r2SCAN+rVV10 gives a (101)-oriented ZrFeP surface (space group Pnma) a surface formation energy of 2.33 J/m². the study of a defect (r2SCAN+rVV10, against HSE06's band edges, with one trapped carrier's self-interaction removed) predicts that As-site Ge in CuAu-ordered In0.5Al0.5As has a formation energy of the defect with the Fermi level at mid-gap, under growth conditions that favour it of 0.74 eV. r2SCAN predicts that the (0001) surface of hcp Gd (space group P63/mmc) (slab: large) has a meta-GGA (r2SCAN) adsorption energy for *H of -1.03 eV, a meta-GGA (r2SCAN) adsorption energy for *N of -2.91 eV and a r2SCAN-calculated ΔΔE_ads(H − N) of 1.877 eV. r2SCAN predicts that LaNiRhGa2 (space group P4/nmm) has a net magnetic moment μ of 0.00 μ_B/atom. r2SCAN predicts that the (110) surface of W3Ge4 (space group I4/mmm) has a surface formation energy of 1.78 J/m². r2SCAN+rVV10 predicts that ordered Ta0.5Nb0.5C (space group R-3m) has a shear modulus of elasticity of 227 GPa and an E of 555 GPa. r2SCAN gives Ni3Ir7 (space group C2/m) a ρ_calc of 18.96 g/cm3, an energy relative to the most stable decomposition products of 70 meV/atom, an E_coh per atom of 6.33 eV atom⁻¹ and a N(E_F) of 0.95 per eV per atom. r2SCAN predicts that a (0001)-oriented PbAs2O6 surface (space group P-31m) (remark: may be polar) has a surface formation energy of 1.79 J/m².